[DFT (r2SCAN)] O vacancy decorated with NH near the interface of amorphous SiO₂ on amorphous InGaZnO₄, 0.8 angstroms inside the InGaZnO₄ (amorphous) from interface 1 (remark: one site in one model; includes a wider rearrangement of the stack; the same calculation in HSE06 missed its lab check): Fermi level above the amorphous InGaZnO₄ VBM at which charge states +2 and 0 have equal formation energy = 0.38 eV